First-principles data

According to transition-state theory on r2SCAN+rVV10, the reaction [C4H9S]* + MoO2Cl2 → Cl* + [C4H9S]MoO2Cl at a full inhibitor layer of butanethiol (bound by BuSH → C4H9S* + ½ H2; 6.1 per nm²), less one molecule per cell, on bare W(110) slab (cell footprint 1.48 nm², gas pressure set to 10 Pa) (remark: not checked against measurements; from a constrained structure, not a true saddle; the adsorbed precursor is ionized, so this holds only at about one per cell; the reference layer relaxed to a lower form; the top may be a constrained point on the way into the layer; with estimated vibrations) has a lg(r_net / s⁻¹) per site, competing pathways excluded, T = 250 °C of -3.4, a lg(r_net / s⁻¹) per site, competing pathways excluded, T = 400 °C of -1.4 and a lg(r_net / s⁻¹) per site, competing pathways excluded, T = 550 °C of -0.2.

According to transition-state theory on HSE06-D3(BJ)//r2SCAN+rVV10, the reaction O-[C3H9Si]* + Al(iBu)3 → O-Al(iBu)2* + [C3H9Si]iBu (Al(iBu)3 = triisobutylaluminium) at a full inhibitor layer of (dimethylamino)trimethylsilane (bound by SiMe3(NMe2) + H* → SiC3H9* + C2H7N; 0.7 per nm²) on methylated a-SiO₂ (SiOCH model) with 2.8 Si-CH₃ and 1.4 OH per nm² (cell footprint 1.45 nm², gas pressure set to 10 Pa) (remark: not checked against measurements; one patch of a glass that a learned potential made; the slab may have a lower form; with estimated vibrations) has a lg(r_net / s⁻¹) per site, competing pathways excluded, T = 150 °C of -16.1, a lg(r_net / s⁻¹) per site, competing pathways excluded, T = 250 °C of -13.8 and a lg(r_net / s⁻¹) per site, competing pathways excluded, T = 350 °C of -12.2.

According to transition-state theory on rev-vdW-DF2//r2SCAN+rVV10, the reaction C5H13O2Si* + H2 → C5H14O2Si + H* at a full inhibitor layer of trimethoxy(propyl)silane (bound by Si(nPr)(OMe)3 + H* → SiC5H13O2* + CH4O; 1.8 per nm²) on TiN(111) with a full monolayer of O at the next-layer N lattice sites and 1/3 ML H bonded to O (cell footprint 1.62 nm², gas pressure set to 10 Pa) (remark: r2SCAN+rVV10 missed its lab check on layers' densities and losses; a lower path may exist; with estimated vibrations) has a lg(r_net / s⁻¹) per site, competing pathways excluded, T = 150 °C of -30.6, a lg(r_net / s⁻¹) per site, competing pathways excluded, T = 250 °C of -24.2, a lg(r_net / s⁻¹) per site, competing pathways excluded, T = 350 °C of -19.9 and a lg(r_net / s⁻¹) per site, competing pathways excluded, T = 450 °C of -16.8.

According to transition-state theory on r2SCAN+rVV10, the reaction Mo(CO)6 → Mo(CO)5* + CO* at a full inhibitor layer of N,N-dimethylaniline (bound by PhNMe2 → C8H10N* + ½ H2; 2.0 per nm²), less one molecule per cell, on bare Mo(110) slab (cell footprint 1.54 nm², gas pressure set to 10 Pa) (remark: not checked against measurements; an unconfirmed saddle; the product can fall back, so it assumes a further step that takes 1 s; with estimated vibrations) has a lg(r_net / s⁻¹) per site, competing pathways excluded, T = 150 °C of 3.6, a lg(r_net / s⁻¹) per site, competing pathways excluded, T = 250 °C of 3.2 and a lg(r_net / s⁻¹) per site, competing pathways excluded, T = 350 °C of 2.9.

According to transition-state theory on r2SCAN+rVV10, the reaction C6H13S* → C6H13* + S* at a full inhibitor layer of hexanethiol (bound by HexSH → C6H13S* + ½ H2; 5.7 per nm²) on bare Ru(0001) slab (1.57 nm² periodic slab model) (remark: this method missed its lab check on layers' densities and losses; the loss may only thin the layer; the product can fall back, so it assumes a further step that takes 1 s; the products may lie far above their lowest places; with estimated vibrations) has a lg(r_net / s⁻¹) per site, competing pathways excluded, T = 150 °C of -4.7 and a lg(r_net / s⁻¹) per site, competing pathways excluded, T = 250 °C of -3.9.

At the transition-state theory on optB88-vdW//r2SCAN+rVV10 level, the reaction Ge-H* + Hf(NMe2)4 → Ge-NMe2* + HfH(NMe2)3 (Hf(NMe2)4 = tetrakis(dimethylamido)hafnium) on H-capped germanium (100)-(2×1) surface, one H on each atom of the dimers (cell footprint 1.28 nm², gas pressure set to 10 Pa) (remark: r2SCAN+rVV10 missed its lab check on sticking probabilities; a lower path may exist; with estimated vibrations) shows a lg(r_net / s⁻¹) per site, competing pathways excluded, T = 150 °C of -6.2, a lg(r_net / s⁻¹) per site, competing pathways excluded, T = 250 °C of -5.0, a lg(r_net / s⁻¹) per site, competing pathways excluded, T = 350 °C of -4.4 and a lg(r_net / s⁻¹) per site, competing pathways excluded, T = 450 °C of -4.1.

At the transition-state theory on optB88-vdW//r2SCAN+rVV10 level, the reaction O-H* + Ru(tmm)(CO)3 → O-Ru(CO)3(tmm·H)* (Ru(tmm)(CO)3 = tricarbonyl(trimethylenemethane)ruthenium) on hydroxyl-covered (1̄11) face of monoclinic-phase HfO₂ with 2.3 singly coordinated and 2.3 bridging OH species per nm² (cell footprint 1.31 nm², gas pressure set to 10 Pa) (remark: r2SCAN+rVV10 missed its lab check on sticking probabilities; a lower path may exist; includes a surface proton's move; the adsorbed and transition states count from slightly different forms of the surface; the product can fall back, so it assumes a further step that takes 1 s; the reference surface relaxed to a lower form; the surface rearranged as it relaxed; with estimated vibrations) shows a lg(r_net / s⁻¹) per site, competing pathways excluded, T = 150 °C of -8.8, a lg(r_net / s⁻¹) per site, competing pathways excluded, T = 250 °C of -10.1, a lg(r_net / s⁻¹) per site, competing pathways excluded, T = 350 °C of -10.9 and a lg(r_net / s⁻¹) per site, competing pathways excluded, T = 450 °C of -11.5.

According to transition-state theory on r2SCAN+rVV10, the reaction MoO2(acac)* + H2 → (MoO2(acac)·H2)* (with its H-H bond parted) on amorphous TiO2 with 4.1 OH per nm², carrying the product of O-H* + MoO2(acac)2 → O-MoO2(acac)* + Hacac (1.46 nm² cell, gas at 10 Pa) (remark: not checked against measurements; a structure isn't fully relaxed; one patch of a glass that a learned potential made; the precursor's own reaction is doubtful; with estimated vibrations) has a lg(r_net / s⁻¹) per site, competing pathways excluded, T = 150 °C of -19.8, a lg(r_net / s⁻¹) per site, competing pathways excluded, T = 250 °C of -15.4, a lg(r_net / s⁻¹) per site, competing pathways excluded, T = 350 °C of -12.4 and a lg(r_net / s⁻¹) per site, competing pathways excluded, T = 450 °C of -10.3.

According to transition-state theory on optB88-vdW//r2SCAN+rVV10, the reaction Hf(NMe2)4 → C8H23HfN4* + H* (by C-H scission; Hf(NMe2)4 = tetrakis(dimethylamido)hafnium) on bare Rh(111) slab (cell footprint 0.99 nm², gas pressure set to 10 Pa) (remark: r2SCAN+rVV10 missed its lab check on sticking probabilities; assumes that the H is carried off; crowded by its periodic images; its electronic state is in doubt; r2SCAN+rVV10's magnetism here may be an artefact) has a lg(r_net / s⁻¹) per site, competing pathways excluded, T = 150 °C of 4.1, a lg(r_net / s⁻¹) per site, competing pathways excluded, T = 250 °C of 4.1, a lg(r_net / s⁻¹) per site, competing pathways excluded, T = 350 °C of 4.0 and a lg(r_net / s⁻¹) per site, competing pathways excluded, T = 450 °C of 4.0.

At the transition-state theory on ωB97M-V//r2SCAN+rVV10 level, the reaction N-H* + HfCl4 → N-HfCl3* + HCl at a full inhibitor layer of (3-aminopropyl)triethoxysilane (bound by APTES → SiC9H22NO3* + H*; 1.7 per nm²) on amorphous Si3N4 with 4.3 NH2 and 4.3 NH per nm² (1.16 nm² cell, gas at 10 Pa) (remark: not checked against measurements; its edge-sharing tetrahedra may be unusually reactive; one patch of a glass that a learned potential made; other bonds change too; the reference layer relaxed to a lower form; the slab has a lower form; with estimated vibrations) shows a lg(r_net / s⁻¹) per site, competing pathways excluded, T = 150 °C of -5.1, a lg(r_net / s⁻¹) per site, competing pathways excluded, T = 250 °C of -1.3 and a lg(r_net / s⁻¹) per site, competing pathways excluded, T = 350 °C of 1.2.

At the transition-state theory on HSE06-D3(BJ)//r2SCAN+rVV10 level, the reaction MoCl5 → MoCl5* (in which the surface's Si-Si bond parts) on hydrogen-terminated silicon (110) surface with one H atom on each topmost Si (cell footprint 1.25 nm², gas pressure set to 10 Pa) (remark: r2SCAN+rVV10 missed its lab check on sticking probabilities; its electronic state is in doubt; the product can fall back, so it assumes a further step that takes 1 s; with estimated vibrations) shows a lg(r_net / s⁻¹) per site, competing pathways excluded, T = 150 °C of -9.6, a lg(r_net / s⁻¹) per site, competing pathways excluded, T = 250 °C of -10.4, a lg(r_net / s⁻¹) per site, competing pathways excluded, T = 350 °C of -10.9 and a lg(r_net / s⁻¹) per site, competing pathways excluded, T = 450 °C of -11.3.

At the transition-state theory on rev-vdW-DF2//r2SCAN+rVV10 level, the reaction Ru(tmm)(CO)3 → Ru(tmm)(CO)2* + CO (Ru(tmm)(CO)3 = tricarbonyl(trimethylenemethane)ruthenium) at a full inhibitor layer of ethanol (bound by EtOH + OH* → C2H5O* + H2O; 4.5 per nm²) on hydroxylated monoclinic ZrO2(-111), with 4.5 bridging OH per nm² (1.33 nm² cell, gas at 10 Pa) (remark: not checked against measurements; a higher saddle may lie on the way; from a constrained structure, not a true saddle; other bonds change too; the constraint may raise the top; with estimated vibrations) shows a lg(r_net / s⁻¹) per site, competing pathways excluded, T = 150 °C of -38.4, a lg(r_net / s⁻¹) per site, competing pathways excluded, T = 250 °C of -31.2 and a lg(r_net / s⁻¹) per site, competing pathways excluded, T = 350 °C of -26.3.

According to transition-state theory on rev-vdW-DF2//r2SCAN+rVV10, the reaction Ru(EtCp)2 → C14H17Ru* + H* (by C-H scission; Ru(EtCp)2 = bis(ethylcyclopentadienyl)ruthenium) at a full inhibitor layer of (dimethylamino)trimethylsilane (bound by SiMe3(NMe2) → SiC5H14N* + ½ H2; 1.9 per nm²) on bare Ir(111) (1.59 nm² cell, gas at 10 Pa) (remark: not checked against measurements; assumes that the H is carried off; with estimated vibrations) has a lg(r_net / s⁻¹) per site, competing pathways excluded, T = 150 °C of -10.2, a lg(r_net / s⁻¹) per site, competing pathways excluded, T = 250 °C of -8.7 and a lg(r_net / s⁻¹) per site, competing pathways excluded, T = 350 °C of -7.6.

According to transition-state theory on r2SCAN+rVV10, the reaction Ru(tmm)(CO)3 → Ru(CO)3* + tmm* (Ru(tmm)(CO)3 = tricarbonyl(trimethylenemethane)ruthenium) on bare Cu(110) slab (cell footprint 1.08 nm², gas pressure set to 10 Pa) (remark: this method missed its lab check on sticking probabilities; a higher saddle may lie on the way; crowded by its periodic images; the adsorbed molecule has a nearly broken bond; the product can fall back, so it assumes a further step that takes 1 s) has a lg(r_net / s⁻¹) per site, competing pathways excluded, T = 150 °C of 4.2, a lg(r_net / s⁻¹) per site, competing pathways excluded, T = 250 °C of 4.1, a lg(r_net / s⁻¹) per site, competing pathways excluded, T = 350 °C of 3.9 and a lg(r_net / s⁻¹) per site, competing pathways excluded, T = 450 °C of 3.6.

According to transition-state theory on rev-vdW-DF2//r2SCAN+rVV10, the reaction O-H* + WCl5 → O-WCl4* + HCl at a full inhibitor layer of bis(dimethylamino)dimethylsilane (bound by SiMe2(NMe2)2 + H* → SiC4H12N* + C2H7N; 1.8 per nm²) on amorphous Al₂O₃ with 7.2 OH per 100 Å² of surface (cell footprint 1.11 nm², gas pressure set to 10 Pa) (remark: not checked against measurements; from a constrained structure, not a true saddle; one patch of a glass that a learned potential made; the slab has a lower form; the top may be a constrained point on the way into the layer; with estimated vibrations) has a lg(r_net / s⁻¹) per site, competing pathways excluded, T = 250 °C of -0.2, a lg(r_net / s⁻¹) per site, competing pathways excluded, T = 400 °C of -0.4 and a lg(r_net / s⁻¹) per site, competing pathways excluded, T = 550 °C of -0.4.

According to transition-state theory on ωB97M-V//r2SCAN+rVV10, the reaction MoOF3* + H2 → MoHF3(OH)* on amorphous Ta₂O₅ at 4.7 OH per nm² with surface O-MoOF₃* formed via O-H* + MoOF₄ → O-MoOF₃* + HF (cell footprint 1.27 nm², gas pressure set to 10 Pa) (remark: not checked against measurements; one patch of a glass that a learned potential made; the precursor's own reaction is doubtful; the product can fall back, so it assumes a further step that takes 1 s; the slab has a lower form; with estimated vibrations) has a lg(r_net / s⁻¹) per site, competing pathways excluded, T = 150 °C of -25.9, a lg(r_net / s⁻¹) per site, competing pathways excluded, T = 250 °C of -21.1, a lg(r_net / s⁻¹) per site, competing pathways excluded, T = 350 °C of -19.3 and a lg(r_net / s⁻¹) per site, competing pathways excluded, T = 450 °C of -18.0.

According to transition-state theory on HSE06-D3(BJ)//r2SCAN+rVV10, the reaction [C4H9O3P]* + MoO2Cl2 → Cl* + [C4H9O3P]MoO2Cl* at a full inhibitor layer of butylphosphonic acid (bound by BuPO3H2 → PC4H10O3* + H*; 2.8 per nm²), less one molecule per cell, on Co native oxide surface model: wurtzite CoO(0001), 5.7 OH/nm², all bridging (cell footprint 1.40 nm², gas pressure set to 10 Pa) (remark: not checked against measurements; other bonds change too; the product can fall back, so it assumes a further step that takes 1 s; with estimated vibrations) has a lg(r_net / s⁻¹) per site, competing pathways excluded, T = 250 °C of -0.5, a lg(r_net / s⁻¹) per site, competing pathways excluded, T = 400 °C of -0.3 and a lg(r_net / s⁻¹) per site, competing pathways excluded, T = 550 °C of -1.1.

According to transition-state theory on r2SCAN+rVV10, the reaction [C4H9O3P]H* + Ru(EtCp)2 → [C4H9O3P]Ru(EtCp)* + EtCpH (Ru(EtCp)2 = bis(ethylcyclopentadienyl)ruthenium) at a full inhibitor layer of butylphosphonic acid (bound by BuPO3H2 + OH* → PC4H10O3* + H2O; 3.8 per nm²), less one molecule per cell, on non-crystalline RuO₂ skin on Ru(0001) carrying 3.8 OH groups per nm² (native oxide of ruthenium, modelled) (cell footprint 1.57 nm², gas pressure set to 10 Pa) (remark: not checked against measurements; from a constrained structure, not a true saddle; its electronic state is in doubt; one patch of a glass that a learned potential made; the reference layer relaxed to a lower form; with estimated vibrations) has a lg(r_net / s⁻¹) per site, competing pathways excluded, T = 150 °C of -16.8, a lg(r_net / s⁻¹) per site, competing pathways excluded, T = 250 °C of -13.7 and a lg(r_net / s⁻¹) per site, competing pathways excluded, T = 350 °C of -11.6.

At the transition-state theory on optB88-vdW//r2SCAN+rVV10 level, the reaction Ge-H* + MoO2Cl2 → Ge-MoO2Cl* + HCl on Si0.5Ge0.5(100)-(2×1), with one H on each dimer atom (1.22 nm² cell, gas at 10 Pa) (remark: r2SCAN+rVV10 missed its lab check on sticking probabilities; one random arrangement of the alloy; with estimated vibrations) shows a lg(r_net / s⁻¹) per site, competing pathways excluded, T = 150 °C of -7.1, a lg(r_net / s⁻¹) per site, competing pathways excluded, T = 250 °C of -5.7, a lg(r_net / s⁻¹) per site, competing pathways excluded, T = 350 °C of -4.7 and a lg(r_net / s⁻¹) per site, competing pathways excluded, T = 450 °C of -4.0.

According to transition-state theory on optB88-vdW//r2SCAN+rVV10, the reaction [C2H5O]* + MoCl5 → Cl* + [C2H5O]MoCl4 at a full inhibitor layer of ethanol (bound by EtOH + OH* → C2H5O* + H2O; 3.4 per nm²) on amorphous WO₃ slab with a surface OH density of 4.1 per nm², modeling the native oxide on tungsten (cell footprint 1.46 nm², gas pressure set to 10 Pa) (remark: not checked against measurements; a higher saddle may lie on the way; an unconfirmed saddle; one patch of a glass that a learned potential made; with estimated vibrations) has a lg(r_net / s⁻¹) per site, competing pathways excluded, T = 250 °C of -7.6, a lg(r_net / s⁻¹) per site, competing pathways excluded, T = 400 °C of -6.0 and a lg(r_net / s⁻¹) per site, competing pathways excluded, T = 550 °C of -4.9.

According to transition-state theory on rev-vdW-DF2//r2SCAN+rVV10, the reaction Ru(EtCp)* + H2 → RuH(EtCp)* + H* (with that H on an atom that held the fragment) on amorphous MoO3 with 4.1 OH per nm² (a model of molybdenum's native oxide), carrying the product of O-H* + Ru(EtCp)(NC4H4) → O-Ru(EtCp)* + pyrrole (cell footprint 1.46 nm², gas pressure set to 10 Pa) (remark: not checked against measurements; from a constrained structure, not a true saddle; one patch of a glass that a learned potential made; the precursor's own reaction is doubtful; the product can fall back, so it assumes a further step that takes 1 s; with estimated vibrations) has a lg(r_net / s⁻¹) per site, competing pathways excluded, T = 150 °C of -11.3, a lg(r_net / s⁻¹) per site, competing pathways excluded, T = 250 °C of -11.1, a lg(r_net / s⁻¹) per site, competing pathways excluded, T = 350 °C of -11.0 and a lg(r_net / s⁻¹) per site, competing pathways excluded, T = 450 °C of -10.9.